Simulation summary

With HISS, we obtain for interstitial O near the interface of amorphous HfO2 on amorphous SiO2 (1.3 Å into the amorphous HfO2 from interface 1, bonded to 3 Hf at charge +1, bonded to 1 Hf + 1 Si at charge -2) (remark: one site in one model; a metastable level in HSE06; includes a wider rearrangement of the stack; the defect moves or rebonds away from this site; not converged with the cell's size; its depth differs with its charge; the same calculation in HSE06 missed its lab check) a transition level above valence band of amorphous HfO2 (0/-1) of 2.71 eV. With TASK, we obtain for O_i near the a-HfO2/a-Al2O3 interface (0.9 Å inside a-Al2O3 from interface 2, coordinated by 2 O (q = +2) or by 2 Al and 2 Hf (q = -2)) (remark: one site in one model; the glass itself may hold the carrier; the defect moves or rebonds away from this site; not converged with the cell's size; the same calculation in HSE06 missed its lab check) a transition level above valence band of amorphous HfO2 (0/-2) of 0.82 eV.